Simulation summary

With PBEsol, we obtain for a thin (10-10)-oriented layer of Na3Sr3Sb2Bi (roughly 14 angstroms thick, using the ordered phase's crystallographic axes, outermost strontium atoms replaced by barium) an electron affinity of 2.03 eV. Calculations on cubic Ni15SiAl16 (Fm-3m) with r2SCAN yield a density of electronic states g(E) within roughly 0.4 eV on either side of the Fermi level of 0.358 states/eV per atom. With WC, we obtain for RuAl2 (I4/mmm) a theoretical electronic gap between occupied and empty levels of 0.000 eV. Calculations on Sn3Ge5 (Pmm2) with HSE06 yield a density of electronic states g(E) within roughly 0.4 eV on either side of the Fermi level of 0.036 states/eV per atom.